Task: estimate the r2SCAN+rVV10 result for neutral Vac(Sc) (next to 12 Fe and 4 Sc) in intermetallic MgSc3Fe8 (space group R3m) (cell size N_atoms = 36).
Answer: density of states within about 0.4 eV of the Fermi energy 0.832 states/eV per atom, spin polarization near the Fermi level -58.01 %, M_tot per cell 50.7 Bohr magnetons and largest on-site spin moment 2.700 Bohr magnetons

Q: What does HISS give for neutral Vac(Ca) (11-fold site) in calcium indium nitride (Ca9In4N) (space group P-1) (cell size N_atoms = 28)?
A: The density of states within about 0.4 eV of the Fermi energy is 0.448 states/eV per atom.

Q: What does vdW-DF2 give for Sc2FeRu3C2P2 (space group Cm)?
A: The density of states within about 0.4 eV of the Fermi energy is 0.473 states/eV per atom.

Q: What does GGA-PBEsol give for W(Mo) (14-fold site) in intermetallic Mo3Cr (space group P4/mmm) (1 out of 24)?
A: The density of states within about 0.4 eV of the Fermi energy is 0.743 states/eV per atom.

Q: What does N12 give for neutral Vac(Rh) in intermetallic Ca2Rh (space group I4/mcm) (cell size N_atoms = 24)?
A: The density of states within about 0.4 eV of the Fermi energy is 0.604 states/eV per atom.

Task: estimate the MS1 result for Ga(Cr) in C15 NbCr2 (space group Fd-3m) (1 out of 16).
Answer: density of states within about 0.4 eV of the Fermi energy 0.883 states/eV per atom

Task: estimate the LDA result for NbIrCu4 (space group F-43m).
Answer: density of states within about 0.4 eV of the Fermi energy 0.356 states/eV per atom

Task: estimate the r2SCAN+D3(BJ)-ATM result for neutral Vac(Nb) (next to 12 Nb and 2 W) in intermetallic Nb5W (space group Cmmm) (cell size N_atoms = 24).
Answer: density of states within about 0.4 eV of the Fermi energy 1.131 states/eV per atom

Q: What does GGA-PBEsol give for intermetallic NbW6Al (space group C2/m)?
A: The density of states within about 0.4 eV of the Fermi energy is 0.635 states/eV per atom.

Q: What does HSE06 give for intermetallic LaIrIn4 (space group Pmma)?
A: The density of states within about 0.4 eV of the Fermi energy is 0.312 states/eV per atom.

Q: What does r2SCAN+D3(BJ) give for OsOBr2 (space group Immm)?
A: The density of states within about 0.4 eV of the Fermi energy is 0.264 states/eV per atom.

Task: estimate the GGA-PBEsol result for intermetallic La2Au4ZnGa3 (space group C222).
Answer: density of states within about 0.4 eV of the Fermi energy 0.565 states/eV per atom

Task: estimate the optB86b-vdW result for neutral N(i) in intermetallic Mg14InGa (space group P4/mmm) (cell size N_atoms = 64) (remark: doubtful).
Answer: density of states within about 0.4 eV of the Fermi energy 0.380 states/eV per atom

Task: estimate the r2SCAN+SOC result for neutral Vac(Y) (8-fold site) in intermetallic Y4Rh3Au (space group P4/mmm) (cell size N_atoms = 32).
Answer: density of states within about 0.4 eV of the Fermi energy 0.519 states/eV per atom

Q: What does HSE06 give for cobalt silicide (Co3Si) (space group Fm-3m) (remark: doubtful: the cells may be in different spin or electronic states, so their differences needn't come from the stated change)?
A: The density of states within about 0.4 eV of the Fermi energy is 0.360 states/eV per atom, the spin polarization near the Fermi level is -33.48 % and the largest on-site spin moment is 1.971 Bohr magnetons.

Task: estimate the optB88-vdW result for neutral Sn(i) in intermetallic Sr2Pd3InSn4 (space group P-4m2) (cell size N_atoms = 30).
Answer: density of states within about 0.4 eV of the Fermi energy 0.369 states/eV per atom

Q: What does r2SCAN+rVV10 give for a neutral vanadium-on-Pd antisite in intermetallic VPt2Pd (space group P4/mmm) (cell size N_atoms = 32)?
A: The density of states within about 0.4 eV of the Fermi energy is 0.842 states/eV per atom, the spin polarization near the Fermi level is 64.87 %, the M_tot per cell is 14.38 Bohr magnetons and the largest on-site spin moment is 1.792 Bohr magnetons.

Q: What does HSE06 give for Sn substituting for Ga in HfPtGa (space group P-62c) (1 in 12)?
A: The density of states within about 0.4 eV of the Fermi energy is 0.207 states/eV per atom.

Task: estimate the LDA result for Ca substituting for Ta (site 2 of 2) in 6R-TaS2 (space group R3m) (1 in 8).
Answer: density of states within about 0.4 eV of the Fermi energy 0.440 states/eV per atom

Q: What does GGA-PBEsol give for IrRh2In3 (space group Cmmm)?
A: The density of states within about 0.4 eV of the Fermi energy is 0.350 states/eV per atom, the Voigt–Reuss–Hill shear modulus is 66.57 GPa, the Young's modulus (Voigt–Reuss–Hill average) is 178.2 GPa, the νH is 0.338, the longitudinal wave velocity of the polycrystalline aggregate is 4.650 km s⁻¹ and the polycrystalline shear wave velocity is 2.300 km s⁻¹.

Q: What does LDA give for cobalt silicide (CoSi4) (space group P3_121) (remark: doubtful: the average over energy may be far from the value at the Fermi level itself, and can even change the other way)?
A: The density of states within about 0.4 eV of the Fermi energy is 0.234 states/eV per atom.

Q: What does r2SCAN+SOC give for Au(In) (4-fold site) in intermetallic MgLa2Zn4In3 (space group C222) (1 out of 9)?
A: The density of states within about 0.4 eV of the Fermi energy is 0.427 states/eV per atom.

Task: estimate the HSE06 result for Er(Y) (next to 1 Ga and 7 Zn) in intermetallic Y4Zn3Ga (space group R-3m) (25% Er doping).
Answer: density of states within about 0.4 eV of the Fermi energy 0.558 states/eV per atom, spin polarization near the Fermi level 0.79 %, M_tot per cell 3.352 Bohr magnetons and largest on-site spin moment 3.075 Bohr magnetons

Q: What does r2SCAN+SOC give for neutral Vac(Te) in TaW3Se6Te2 (space group P-6m2) (cell size N_atoms = 36)?
A: The density of states within about 0.4 eV of the Fermi energy is 0.213 states/eV per atom.

Task: estimate the r²SCAN result for Hf(Sr) (next to 2 Mg and 5 Zn) in intermetallic Sr4MgZn3 (space group Pmm2) (1 out of 16).
Answer: density of states within about 0.4 eV of the Fermi energy 0.820 states/eV per atom

Task: estimate the r²SCAN result for scandium phosphide (Sc7P3) (space group P6_3mc).
Answer: density of states within about 0.4 eV of the Fermi energy 0.854 states/eV per atom

Task: estimate the HSE06 result for samarium cesium selenide (SmCsSe2) (space group R-3m).
Answer: density of states within about 0.4 eV of the Fermi energy 0.646 states/eV per atom, spin polarization near the Fermi level 82.82 % and largest on-site spin moment 5.411 Bohr magnetons

Q: What does GGA-PBEsol give for Sr(Na) in sodium lithium chromium oxide (NaLi2CrO4) (space group I-42m) (1 out of 4)?
A: The density of states within about 0.4 eV of the Fermi energy is 0.321 states/eV per atom, the spin polarization near the Fermi level is 99.84 %, the M_tot per cell is 5 Bohr magnetons and the largest on-site spin moment is 0.995 Bohr magnetons.

Q: What does r²SCAN give for a neutral Ta-on-Ir antisite (next to 6 Co, 2 Ir, 2 Ta and 2 Ti) in TiTaIr2Co4 (space group Pmm2) (32-atom cell)?
A: The density of states within about 0.4 eV of the Fermi energy is 0.775 states/eV per atom.

Task: estimate the HSE06 result for neutral Te(i) in silver aluminum telluride (AgAl2Te4) (space group P-42m) (cell size N_atoms = 28).
Answer: density of states within about 0.4 eV of the Fermi energy 0.273 states/eV per atom

Task: estimate the r2SCAN+SOC result for Ag(Pt) (site 3 of 3) in intermetallic Y2Pt3Pd3 (space group Pmmm) (1 out of 12).
Answer: density of states within about 0.4 eV of the Fermi energy 0.564 states/eV per atom

Q: What does r2SCAN+D3(BJ)+SOC give for intermetallic BaCaAu2 (space group P4/mmm)?
A: The density of states within about 0.4 eV of the Fermi energy is 0.643 states/eV per atom.